non-crystalline Al2O3 carrying 7.2 OH per nm² of surface, Cl atom (bonded to Si; Cl-Si 2.08 Å) of intact adsorbed SiMeCl3, areal coverage of 0.90 per square nanometer / PBEsol ΔSCF on r²SCAN+rVV10 geometries (remark: its lab check passed, but had no case like this; one small patch, and a learned potential made the glass; the surface is metastable, as it has a lower form; at best metastable, as a reacted form is lower; a bond of the surface opens) / Cl 2p3/2 core-level binding energy (CLBE, from the surface's pre-adsorption vacuum level, aligned to one measured peak) 204.46 eV
bare RuAl(110), Cl atom (in Cl4W; bonded to W, and to Ru of the surface) of reacted WCl6 (split into Cl4W (on Al and Ru) and 2 × Cl (on Al and Ru)), coverage 1.00 per nm² / r²SCAN ΔSCF on r²SCAN+rVV10 geometries (remark: its lab check passed, but had no case like this; other products may be lower) / Cl 2p3/2 XPS peak position on a Fermi-referenced binding-energy scale calibrated with one measured line 198.72 eV
bare Ru(0001), Cl atom (bonded to Al) of intact adsorbed AlCl3, coverage 0.99 per nm² / r²SCAN ΔSCF on r²SCAN+rVV10 geometries (remark: its lab check passed, but had no case like this; at best metastable, as a reacted form is lower) / Cl 2p3/2 XPS peak position on a Fermi-referenced binding-energy scale calibrated with one measured line 198.22 eV
β-Si3N4(0001) with 6.0 NH2 and 6.0 NH per nm², Cl atom (in Cl4Si2; bonded to Si; Cl-Si 2.17 Å) of the adsorbed product of the step N-H* + N-Si(SiCl3)Cl2* → (N)2Si(SiCl3)Cl* + HCl (earlier: Si2Cl6 binds at N-H and loses Cl as HCl; SiCl3 = trichlorosilyl), coverage 0.67 per nm² / HSE06 ΔSCF on r²SCAN+rVV10 geometries (remark: its lab check passed, but had no case like this; the product may have lower forms) / Cl 2p3/2 core-level binding energy (CLBE, from the surface's pre-adsorption vacuum level, aligned to one measured peak) 202.15 eV
bare (100)-oriented silicon surface with asymmetric dimers in a primitive (2×2) pattern, Cl atom (in ClH2Si; bonded to Si) of reacted SiH2Cl2 (split into ClH2Si (on Si) and Cl (on Si)), areal coverage of 0.85 per square nanometer / PBEsol ΔSCF on r²SCAN+rVV10 geometries (remark: its lab check passed, but had no case like this; other products may be lower) / Cl 2p3/2 core-level binding energy (CLBE, from the surface's pre-adsorption vacuum level, aligned to one measured peak) 204.55 eV
α-cristobalite SiO2(101) surface with 4.9 single silanol groups per nm², Cl atom (in Cl3HfMgO; bonded to Hf; accepting an H bond from O; one of 2 alike) of the adsorbed product of the step Mg-O-H* + HfCl4 → Mg-O-HfCl3* + HCl (earlier: MgCp2 binds at O-H and loses Cp as CpH, then H2O replaces the grafted group's Cp with OH, releasing CpH), areal coverage of 0.61 per square nanometer / HSE06 ΔSCF on r²SCAN+rVV10 geometries (remark: its lab check passed, but had no case like this; the product may have lower forms) / Cl 2p3/2 core-level binding energy (CLBE, from the surface's pre-adsorption vacuum level, aligned to one measured peak) 205.14 eV
hydroxylated bixbyite In2O3(111) substrate with 3.4 × 10¹⁴ bridging OH groups/cm², Cl atom (in Cl3Hf; bonded to Hf; one of 3 alike) of the adsorbed product of the step O-H* + HfCl4 → O-HfCl3* + HCl, areal coverage of 0.56 per square nanometer / PBEsol ΔSCF on r²SCAN+rVV10 geometries (remark: its lab check passed, but had no case like this; the product may have lower forms) / Cl 2p3/2 core-level binding energy (CLBE, from the surface's pre-adsorption vacuum level, aligned to one measured peak) 203.11 eV
bare CoSi2(111), ending in a Si-Co-Si trilayer, Cl atom (bonded to Hf, and to Si of the surface; one of 2 alike) of intact adsorbed HfCl4, coverage 0.91 per nm² / RPBE ΔSCF on r²SCAN+rVV10 geometries (remark: its lab check passed, but had no case like this; at best metastable, as a reacted form is lower) / Cl 2p3/2 XPS peak position on a Fermi-referenced binding-energy scale calibrated with one measured line 198.81 eV